First-principles data

Within DFT (r2SCAN), a (112) slab of TiCoSi (Pnma, No. 62) is found to have a WF of 4.38 eV.
CaZr₃O (Cmcm, No. 63) was studied in DFT (r2SCAN), where its modulus of elasticity in shear equals 43 GPa and its tensile modulus equals 108 GPa.
Within vdW-DF3-opt2, La2PBr2 (P-3m1) is found to have a ρ of 5.03 g/cc, an energy above the convex hull of competing phases of -14 meV/atom and a N(EF) of 0.35 per eV per atom.
Within DFT (r2SCAN), Mg₃Pd₄Sb (R3̄m, No. 166) is found to have a net magnetization of 0.00 μB per atom.
Within DFT (r2SCAN), a neutral Te vacancy in CuCd2GaTe4 (I-42m) (Te-rich) is found to have an E_f of 2.58 eV.
Within RPBE, Pd₄Ag₃ (R3̄m, No. 166) (remark: +1.65 eV on another face) is found to have an oxygen adsorption energy calculated with the RPBE functional of 1.45 eV.
Within DFT (r2SCAN), Ag₁₆Cu₈RuO₄(PO₄)₇ (P1, No. 1) is found to have a max. atomic moment of 1.14 Bohr magnetons and a μ_0M_s of 0.04 T.
BaMn₂As₂ (barium manganese arsenide) (I4/mmm, No. 139) was studied in DFT (r2SCAN) (remark: another defect is cheaper), where its lowest E_f (antisite pair) equals 5.52 eV.